| crystal | system | method | remark | result |
|---|---|---|---|---|
| 5-layer stack of MoS2 in AbA BaB AcA CaC AcA stacking | site letters run upward through the stack, cations lowercase and anions uppercase | HSE06-D3(BJ) on r2SCAN+rVV10 geometries | not checked against measurements | electrostatic potential step (vacuum above minus below) -52.1 mV; out-of-plane 2D polarization (positive upward) -0.461 pC/m |
| a stack of MoSe2, MoSe2 and WSe2 (bottom to top) in AbA CaC AbA stacking | sites lettered from the bottom, anions in capitals, strained to a common lattice | HSE06-D3(BJ) on r2SCAN+rVV10 geometries | not checked against measurements | electrostatic potential step (vacuum above minus below) 29.7 mV; out-of-plane 2D polarization (positive upward) 0.263 pC/m |
| bilayer α-In2Se3 with AcBbA BcCaB stacking (tetrahedral sides facing each other) | biaxial strain ε = +4%, site order: bottom to top, uppercase = anion | rev-vdW-DF2 | not checked against measurements | electrostatic potential step (vacuum above minus below) 19.2 mV; interlayer shear mode of rigid layers 13.4 cm-1; interlayer breathing mode of rigid layers 21.3 cm-1; mean electrostatic potential at the upper layer's atoms minus the lower's 18.0 mV |
| bilayer of H-MoSTe (Te-Mo-S from the bottom) on MoSe2 midway between AbA BaB and AbA CbC stacking | stacking order: bottom → top, anions: uppercase, in-plane lattices: strained to match | rev-vdW-DF2 | not checked against measurements | electrostatic potential step (vacuum above minus below) -1305.7 mV |
| a bilayer of MoSSe (Se-Mo-S from the bottom) on WSe2 in AbA CaC stacking | sites lettered from the bottom, anions in capitals, strained to a common lattice | rev-vdW-DF2 | not checked against measurements | electrostatic potential step (vacuum above minus below) -729.6 mV; interlayer shear mode of rigid layers 17.0 cm-1; interlayer breathing mode of rigid layers 28.9 cm-1 |
| 4-layer stack of BN in Ab Ca Ab Ba stacking | site letters run upward through the stack, cations lowercase and anions uppercase | HSE06-D3(BJ) on r2SCAN+rVV10 geometries | not checked against measurements | electrostatic potential step (vacuum above minus below) 3.9 mV; out-of-plane 2D polarization (positive upward) 0.035 pC/m |
| a parallel bilayer of HfS2 on ZrS2 in AbC AbC stacking | sites lettered from the bottom, anions in capitals, strained to a common lattice | optB86b-vdW | not checked against measurements | electrostatic potential step (vacuum above minus below) 34.9 mV; interlayer shear mode of rigid layers 19.2 cm-1; interlayer breathing mode of rigid layers 37.0 cm-1 |